Q: What does HSE06@PBE give for a sheet of Ge2Sb2Se5 (space group P-3m1) (2 layers)?
A: The calculated band gap E_g is 0.45 eV.

Q: What does DFT-PBEsol give for a two-dimensional (2D) nanosheet of ordered Sn0.75Ge0.25O?
A: The mean NN distance is 2.036 Å, the thickness between the outermost atoms is 2.683 Å and the mean Ge–neighbor distance (3 nearest neighbors) is 1.946 Å.

Q: What does PET-MAD-S 1.6 (machine-learned potential) give for a RuRh(001) slab (space group C2/m) (4.6 Å thick)?
A: The surface energy γ is 2.70 J/m².

When Ti (Im-3m) is measured, a = 3.307 Å (beta, bcc (W type), above 900 C) and the density is 4.32 g/cm³ (β, bcc, high-temperature phase, actual measurement temperature unclear).
Q: What does DFT-PBEsol give for bcc Ti?
A: The a is 3.204 Å, the density ρ is 4.834 g/cm3, the mean NN distance is 2.775 Å and the mean Ti–neighbor distance (8 nearest neighbors) is 2.775 Å.